Computed values

We ran the mean of r2SCAN and BEEF-vdW on oxygen on a monolayer of Nb on Ta(110) and found that its O adsorption energy at 1/4 ML is -4.76 eV, its change in work function at 1/4 ML is -0.14 eV and its energy of swapping the top two layers under oxygen is 0.12 eV/atom.
When oxygen on the (111) face of copper subjected to +3% strain is calculated with r2SCAN (VASP, four layers), the O adsorption energy at 1/4 ML is -1.85 eV and the O adsorption energy from 1/4 to 1/2 ML is -0.61 eV.
We ran RPA (GPAW, cutoff ev: 380, free layers: 2, layers: 4) on oxygen on the (0001) face of scandium subjected to +3% strain and found that its O adsorption energy at 1/4 ML is -6.63 eV and its O adsorption energy from 1/4 to 1/2 ML is -6.65 eV.
When oxygen on a monolayer of Ru on Ir(111) at +4.5% strain is calculated with the mean of r2SCAN and BEEF-vdW, the O adsorption energy at 1/4 ML is -3.18 eV, the O adsorption energy from 1/4 to 1/2 ML is -2.49 eV and the energy of swapping the top two layers under oxygen is 0.20 eV/atom.
We ran the mean of r2SCAN and BEEF-vdW on oxygen on W(110) at -3% strain and found that its O adsorption energy at 1/4 ML is -4.01 eV, its O adsorption energy from 1/4 to 1/2 ML is -3.90 eV, its O adsorption energy from 1/2 to 1 ML is -3.42 eV, its change in work function at 1/4 ML is -0.03 eV, its upright O vibration at 1/4 ML is 524 cm⁻¹ and its energy of swapping the top two layers under oxygen is 0.00 eV/atom.
When O adsorbed on monolayer Os on Ag(111) under -3% strain is calculated with HSE06 (our DFT code, free layers: 2, k points: 12, layers: 4), the O adsorption energy at 1/4 ML is -3.58 eV and the change in work function at 1/4 ML is -0.38 eV.
We ran the mean of r2SCAN and BEEF-vdW on O/Al/Zn/Al(111) at +2% strain and found that its O adsorption energy at 1/4 ML is -4.62 eV, its change in work function at 1/4 ML is 0.12 eV and its energy of swapping the top two layers under oxygen is 1.0 eV/atom.
When O/Re/Rh/Re(0001) at +3% strain is calculated with r2SCAN (VASP, free layers: 3, k points: 12, layers: 6, spin orbit: False), the O adsorption energy at 1/4 ML is -4.00 eV, the O adsorption energy from 1/4 to 1/2 ML is -3.69 eV and the O adsorption energy from 1/2 to 1 ML is -3.37 eV.